Simulation summary

Y2PdGa7 (C222, No. 21) was studied in r²SCAN+rVV10+SOC, where its DOS near E_F (about ±0.4 eV) equals 0.285 states/eV per atom.
Within DFT-r2SCAN, a neutral oxygen interstitial (O(i)) in Rb2Sc2Bi2Se (I4/mmm, No. 139) (supercell size: 35 atoms) is found to have a DOS near E_F (about ±0.4 eV) of 0.181 states/eV per atom.
Within DFT-PBEsol, a lithium dopant on a nickel site (Li(Ni)) in MnPdNiAu (I-4m2, No. 119) (on 1 of 8 sublattice sites) is found to have a DOS near E_F (about ±0.4 eV) of 0.825 states/eV per atom, a near-E_F spin polarization of -0.40 %, a total magnetic moment per cell of 0.547 μ_B and a maximum site-projected spin moment of 3.772 μ_B.
Within optB88-vdW, NbWS2Se2 (Cm, No. 8) is found to have a DOS near E_F (about ±0.4 eV) of 0.448 states/eV per atom.
Within vdW-DF-cx, a neutral vacancy on the calcium sublattice (V(Ca)) in CaRh2GeP (I4mm, No. 107) (supercell size: 25 atoms) is found to have a DOS near E_F (about ±0.4 eV) of 0.458 states/eV per atom.
Within DFT (LDA), CoPtGe4 (R-3m, No. 166) is found to have a DOS near E_F (about ±0.4 eV) of 0.345 states/eV per atom.
Within DFT-PBEsol, a palladium dopant on a platinum site (Pd(Pt)) (4-fold site) in Ba2Pt3AuGa4 (P-4m2, No. 115) (on 1 of 12 sublattice sites) is found to have a DOS near E_F (about ±0.4 eV) of 0.548 states/eV per atom.
A neutral vacancy on the silver sublattice (V(Ag)) (next to 10 Ag and 2 Pd) in PdAg8 (I4/mmm, No. 139) (supercell size: 27 atoms) was studied in DFT-HSE06, where its DOS near E_F (about ±0.4 eV) equals 0.202 states/eV per atom.
A neutral Ni-on-Si antisite in Ni6SiS2 (I4mm) (36-atom cell) was studied in DFT-PBEsol, where its DOS near E_F (about ±0.4 eV) equals 0.784 states/eV per atom, its near-E_F spin polarization equals -6.62 %, its total magnetic moment per cell equals 1.227 μ_B and its maximum site-projected spin moment equals 0.551 μ_B.
A neutral Si-on-Se antisite (site 1 of 2) in La6SiP2Se3 (C2/m) (36-atom cell) was studied in DFT-HSE06, where its DOS near E_F (about ±0.4 eV) equals 0.238 states/eV per atom.
Within revTPSS, SrMg4Ge3 (P4/mmm, No. 123) is found to have a DOS near E_F (about ±0.4 eV) of 0.195 states/eV per atom.
Rh3Cu4 (I4/mmm, No. 139) was studied in DFT-r2SCAN, where its DOS near E_F (about ±0.4 eV) equals 0.945 states/eV per atom.
Within OFR2, an iridium dopant on a platinum site (Ir(Pt)) (site 2 of 4) in CaY3Pt8 (P3m1, No. 156) (on 1 of 24 sublattice sites) is found to have a DOS near E_F (about ±0.4 eV) of 0.634 states/eV per atom.
Within HSE12s, Zr5SnGe2 (Fmmm, No. 69) is found to have a DOS near E_F (about ±0.4 eV) of 0.782 states/eV per atom.
A neutral vacancy on the yttrium sublattice (V(Y)) in Mg3Y3PtCuAl (P3, No. 143) (supercell size: 27 atoms) was studied in r²SCAN+SOC, where its DOS near E_F (about ±0.4 eV) equals 0.665 states/eV per atom.
A neutral hydrogen interstitial (H(i)) in WMo2VSe8 (Pmm2, No. 25) (supercell size: 24 atoms) was studied in HSEsol+SOC, where its DOS near E_F (about ±0.4 eV) equals 0.162 states/eV per atom.
Rh2Pt (Pnma) was studied in DFT-HSE06, where its DOS near E_F (about ±0.4 eV) equals 1.116 states/eV per atom.
HfGa3 (Fmmm) was studied in AM05, where its DOS near E_F (about ±0.4 eV) equals 0.280 states/eV per atom.
Within HSE06+D3(BJ), a gallium dopant on an indium site (Ga(In)) in Bi2Te3-type In2Te3 (R-3m, No. 166) (on 1 of 14 sublattice sites) is found to have a DOS near E_F (about ±0.4 eV) of 0.199 states/eV per atom.
Within r²SCAN+rVV10, TiNiCuAl (Imm2) is found to have a DOS near E_F (about ±0.4 eV) of 0.484 states/eV per atom.
V5Mo (P-3m1, No. 164) was studied in r²SCAN+SOC, where its DOS near E_F (about ±0.4 eV) equals 1.348 states/eV per atom.
A neutral Pt vacancy (site 4 of 5) in Y3Pt12Ga (P4/mmm) (32-atom cell) was studied in optPBE-vdW, where its DOS near E_F (about ±0.4 eV) equals 0.603 states/eV per atom.
Within rev-vdW-DF2, a neutral Ba vacancy (6-fold site) in Ba2AuCu (Amm2) (24-atom cell) is found to have a DOS near E_F (about ±0.4 eV) of 0.662 states/eV per atom.
A neutral vacancy on the sulfur sublattice (V(S)) (site 2 of 4) in Zr3S4Te2 (P3m1, No. 156) (supercell size: 36 atoms) was studied in TM, where its DOS near E_F (about ±0.4 eV) equals 0.351 states/eV per atom.
A gold dopant on a rhodium site (Au(Rh)) in Sr5RhAg2 (P-1, No. 2) (on 1 of 4 sublattice sites) was studied in DFT-r2SCAN, where its DOS near E_F (about ±0.4 eV) equals 0.607 states/eV per atom.
Within DFT-r2SCAN, Sr substituting for Ba (next to 3 O) in Ba6IrO2 (C2/m) (1 in 18) is found to have a DOS near E_F (about ±0.4 eV) of 0.652 states/eV per atom.
mitrofanovite Pt3Te4 was studied in DFT-r2SCAN, where its DOS near E_F (about ±0.4 eV) equals 0.317 states/eV per atom.
A neutral vacancy on the tellurium sublattice (V(Te)) in BaAg3Te3 (R-3, No. 148) (supercell size: 28 atoms) was studied in DFT-HSE06, where its DOS near E_F (about ±0.4 eV) equals 0.386 states/eV per atom.
V (Im-3m) was studied in DFT-r2SCAN, where its DOS near E_F (about ±0.4 eV) equals 1.611 states/eV per atom.
FeCo4Sb4 (I4/m, No. 87) was studied in SOGGA, where its DOS near E_F (about ±0.4 eV) equals 0.795 states/eV per atom, its near-E_F spin polarization equals -23.01 % and its maximum site-projected spin moment equals 2.441 μ_B.
Within rev-vdW-DF2, a neutral Zr-on-Nb antisite in ZrNbTe4 (C2/m) (36-atom cell) is found to have a DOS near E_F (about ±0.4 eV) of 0.534 states/eV per atom.
Within DFT-PBEsol, a neutral vacancy on the zirconium sublattice (V(Zr)) (site 1 of 3) in Zr10Ga6C (P-31m, No. 162) (supercell size: 34 atoms) is found to have a DOS near E_F (about ±0.4 eV) of 0.889 states/eV per atom.